A freestanding sheet of MoS₂ (using the MoSe₂ cell parameters) was studied in HSE06, where its calculated direct band gap equals 1.786 eV. Within PBE, Pb₃HgSe₄ (R3̄m) is found to have a V/N of 28.6 Å³/atom. Within r2SCAN, ordered W₀.₇₅Mo₀.₂₅O₃ (Cm) (+2.4% [100] uniaxial strain) (remark: doubtful) is found to have a mh* (harmonic average over directions) of 1.640 mₑ. LuInGa₂O₆ (P3̄m1) was studied in MACE-MPA-0 (machine-learned potential), where its V/N equals 12.0 Å³/atom. As measured, TiO2 (P42/mnm) has a density of 4.3 g/cm³ (rutile, 298 K) and a = 4.59 Å (tP6). Within PBE, rutile TiO2 (P42/mnm) is found to have a D_calc of 4.135 g/cc, an average nearest-neighbor distance ⟨dNN⟩ of 1.962 Å, a lattice parameter a of 4.648 Å, a unit-cell parameter c of 2.970 Å and a ⟨d⟩ from the Ti site to its 6 NNs of 1.976 Å. BaLaVO₄ (I4mm) was studied in PBE+U, where its V/N equals 14.8 Å³/atom. Within r2SCAN, ordered HgSe₀.₇₅S₀.₂₅ (P4̄3m) (using the Cd₄Se₃S cell parameters) is found to have a calculated band-gap energy of 0.00 eV. Within PBE, Ti2Ga3 (P4/m) is found to have a density of electronic states g(E) within roughly 0.2 eV on either side of the Fermi level of 0.560 states/eV per atom. Within PET-MAD-S 1.6 (machine-learned potential), In₅BN₆ (P31m) is found to have a bulk modulus K of 166 GPa. Within PBE, Sr₂TiSnO₆ (P4/mmm) (remark: doubtful) is found to have a mh* (harmonic average over directions) of 1.153 mₑ. Within PBEsol, PdNiGeSi (P4mm) (biaxially strained by +1.6% in the (100) plane, cell otherwise fixed) is found to have a density of electronic states g(E) within roughly 0.2 eV on either side of the Fermi level of 0.313 states/eV per atom, an elastic strain energy of 7.039 meV atom⁻¹ and a direction-averaged in-plane stress σip (positive for tension) of 5.155 GPa. ordered Zn₀.₅Hg₀.₅S₀.₅Te₀.₅ (R3m) (using the CdHgSTe cell parameters) was studied in HSE06, where its calculated band-gap energy equals 0.26 eV. Ba2TiO4 (I4/mmm) was studied in PBEsol, where its elastic stiffness coefficient c33 equals 184.8 GPa and its elastic stiffness coefficient c44 equals 43.51 GPa. Pb2ZrTiO6 (P4mm) (-1% uniaxial strain along [100]) was studied in PBEsol, where its calculated direct band gap equals 2.557 eV. As measured, CsN3 (I4/mcm) has a highest zone-centre phonon of 2022 cm⁻¹ (azide antisymmetric stretch (nu3), infrared active). CsN₃ (P4/mmm) was studied in PBEsol (remark: without LO-TO splitting), where its highest optical phonon frequency at Γ equals 2173 cm^-1. Within rev-vdW-DF2, SnBi2Se2Te2 (R3m) is found to have a D_calc of 7.223 g/cc, an average nearest-neighbor distance ⟨dNN⟩ of 2.983 Å, a lattice parameter a of 4.311 Å, a unit-cell parameter c of 40.70 Å and a ⟨d⟩ from the Bi site to its 6 NNs of 3.129 Å. Within PBE+D3(BJ), Mo₃ReS₈ (Imm2) (biaxial ε∥ = -0.5%, (010) plane) is found to have a lattice parameter a of 3.118 Å, a b lattice parameter of 24.15 Å, a unit-cell parameter c of 5.425 Å, a D_calc of 5.939 g/cc, an average nearest-neighbor distance ⟨dNN⟩ of 2.390 Å and a shortest Re–neighbor distance in the first coordination shell of 2.371 Å. Ge2SiC (P-6m2) (at 1 GPa) was studied in LDA (remark: without LO-TO splitting), where its highest optical phonon frequency at Γ equals 508 cm^-1. Ru₉Pt (P6̄m2) (under an applied pressure of 3 GPa) was studied in SCAN, where its density of electronic states g(E) within roughly 0.2 eV on either side of the Fermi level equals 0.805 states/eV per atom. ordered CsSnCl₁.₅Br₁.₅ (Pmm2) (biaxial ε∥ = -1.2%, (001) plane) was studied in r2SCAN, where its mh* (harmonic average over directions) equals 0.110 mₑ, its elastic strain energy equals 1.068 meV atom⁻¹ and its direction-averaged in-plane stress σip (positive for tension) equals -0.386 GPa. Within SevenNet-l3i5+D3(BJ) (machine-learned potential), zincblende InAs (biaxially strained by -3% in the (001) plane, cell otherwise fixed) is found to have an elastic strain energy of 20.37 meV atom⁻¹ and a direction-averaged in-plane stress σip (positive for tension) of -4.061 GPa. Mg2SnSiO6 (R3) was studied in SevenNet-0 (machine-learned potential), where its bulk modulus K equals 158 GPa. Within AM05+SOC, CoAgSn₂ (P3̄m1) is found to have a density of electronic states g(E) within roughly 0.2 eV on either side of the Fermi level of 0.650 states/eV per atom and a mean Fermi velocity ⟨vF⟩ of 5.297 10⁵ m/s. Within PBE+D3(BJ), K₄GeCS₆ (Cm) (using the Ag₄GeCS₆ cell parameters) is found to have a calculated direct band gap of 1.862 eV. PtNiAl₂ (Pmn2₁) was studied in AM05, where its density of electronic states g(E) within roughly 0.2 eV on either side of the Fermi level equals 0.351 states/eV per atom. ordered CdSe₀.₂Te₀.₈ (R3m) (biaxial ε∥ = -3.6%, (0001) plane) was studied in bond-order (force field), where its V/N equals 31.2 Å³/atom. Ti₄MoC₂N₃ (R3m) was studied in TPSS, where its density of electronic states g(E) within roughly 0.2 eV on either side of the Fermi level equals 0.428 states/eV per atom. TiSi₇C₈ (P3m1) (biaxial ε∥ = -4.5%, (0001) plane) was studied in GFN1-xTB (tight binding), where its elastic strain energy equals 71.11 meV atom⁻¹ and its direction-averaged in-plane stress σip (positive for tension) equals -23.67 GPa. Within PBEsol, Y₂TiAlO₆ (Fm3̄m) is found to have a V/N of 10.6 Å³/atom. Within r2SCAN, Sr₃Ru₂O₅Br₂ (I4/mmm) (biaxially strained by +3% in the (001) plane, cell otherwise fixed) is found to have a calculated band-gap energy of 0.00 eV. Within MACE-MPA-0 (machine-learned potential), PtNi₂TeO₆ (R3) is found to have an elastic stiffness coefficient c44 of 58.17 GPa, a ν_VRH of 0.352, a speed of sound (longitudinal, polycrystalline) of 5.410 km/s, a transverse sound velocity vt of the polycrystalline aggregate of 2.585 km/s and an elastic Debye temperature θD of 379.9 K. CoNiF4 (Cmmm) was studied in PBE0, where its calculated band-gap energy equals 5.49 eV.